First-principles data

| Formula | Space group | Theory | Net moment [μB/atom] |
|---|---|---|---|
| Pt3PdFe | Cm, monoclinic | HSE06 | 1.03 |